DFT results

Q: What does DFT (PBEsol) give for CuGa₄AlTe₈ (space group P4̄2m)?
A: The cell parameter a is 5.893 Å, the length of lattice vector c is 11.84 Å, the theoretical density is 5.617 g cm⁻³ and the mean NN distance is 2.602 Å.